formula & symmetry & system & method & V/N [Å³ per atom] \\
\hline
NaAlSnSe4 & I-4, #82 & - & DFT (LDA) & 27 \\
TaIrRhZn & I-4m2, #119 & uniaxial strain ε = -0.75% along [001] & DFT (LDA) & 14 \\